First-principles data

Pt2NiAgAl6 [#156] by r2SCAN+rVV10 => formation energy per atom -0.67 eV per atom
Pt3Pd2In [#70] by DFT-PBEsol => formation energy per atom -0.31 eV per atom
MgV2B6 [P6/mmm] by RPA@r2SCAN => formation energy per atom -0.52 eV per atom
WMoS4 [Cm] by rev-vdW-DF2 => formation energy per atom -1.01 eV per atom
Al2SnGeO7 [#8] by DFT-r2SCAN => formation energy per atom -2.44 eV per atom
Sc3Ni2Cd [#123] by DFT-PBEsol => formation energy per atom -0.44 eV per atom
Au7Pd2In2 [Immm] by optB88-vdW (remark: doubtful: it includes the strain energy of another functional's geometry) => formation energy per atom -0.13 eV per atom
BaTiP2 [#166] by RPA@r2SCAN => formation energy per atom -1.02 eV per atom
Mg4La2PtAg [#38] by DFT-HSE06 => formation energy per atom -0.52 eV per atom
NaCaIrH6 [#129] by RPA@r2SCAN => formation energy per atom -0.55 eV per atom
SrGeZnSb2 [Cmc21] by TPSS (remark: doubtful: it includes the strain energy of another functional's geometry) => formation energy per atom -0.38 eV per atom
CsZnP [#187] by DFT-r2SCAN => formation energy per atom -0.54 eV per atom
WSSe [P3m1] by rev-vdW-DF2 => formation energy per atom -0.75 eV per atom
La2Cu3Al4Ge [#115] by DFT-HSE06 (remark: doubtful: it includes the strain energy of another functional's geometry) => formation energy per atom -0.50 eV per atom
HfGeO4 [Cmmm] by BEEF-vdW => formation energy per atom -2.54 eV per atom
MgLi2SnS4 [P-42m] by DFT-r2SCAN => formation energy per atom -1.23 eV per atom
W3BC3 [Imm2] by DFT-PBEsol => formation energy per atom 0.72 eV per atom
SrPdAl2 [#11] by PET-OMat-S (machine-learned potential) => formation energy per atom -0.62 eV per atom
Au2AgPd7Sn2 [#8] by DFT-r2SCAN => formation energy per atom -0.27 eV per atom
ScPd6In2 [#189] by PET-MAD-S 1.6 (machine-learned potential) => formation energy per atom -0.58 eV per atom
YZn2Al [#194] by r2SCAN+SOC => formation energy per atom -0.42 eV per atom
Rb4AuI2Cl [#74] by DFT-r2SCAN => formation energy per atom -1.52 eV per atom
HgSnSe [#156] by DFT-r2SCAN => formation energy per atom -0.23 eV per atom
Ba3Pb2Nb4O15 [#156] by DFT (LDA) (remark: doubtful: it includes the strain energy of another functional's geometry) => formation energy per atom -2.94 eV per atom
BiSeBr (bismuth selenobromide) [#186] by r2SCAN+D3(BJ) => formation energy per atom -0.72 eV per atom
LaRu12 [#139] by DFT-HSE06 (remark: doubtful: it includes the strain energy of another functional's geometry) => formation energy per atom 0.23 eV per atom
RbIF6 [#166] by DFT-HSE06 (remark: doubtful: it includes the strain energy of another functional's geometry) => formation energy per atom -1.90 eV per atom
SnCl2F [I4/mmm] by AM05 => formation energy per atom -1.36 eV per atom
Gd2S3-type scandium oxide by DFT (LDA) (remark: doubtful: it includes the strain energy of another functional's geometry) => formation energy per atom -3.97 eV per atom; vs lab value: Sc2O3 (Ia-3): formation enthalpy = -1918.8 kJ/mol, or -3.9774 eV/atom (298 K)
Fe5Co4Si3 [Imm2] by SevenNet-0 (machine-learned potential) => formation energy per atom -0.40 eV per atom
K2LiCrH6 [P-3m1] by DFT-PBEsol => formation energy per atom -0.23 eV per atom
Ni2TaAl [#123] by DFT (LDA) (remark: doubtful: it includes the strain energy of another functional's geometry) => formation energy per atom -0.47 eV per atom